With r2SCAN+rVV10 with HSE06 band edges, we obtain for P63/mmc Sc2O2S(0001) on Fm-3m Rb2Se(111) a valence band step from the substrate to the film of -0.743 eV and a conduction band step from the substrate to the film of -0.131 eV.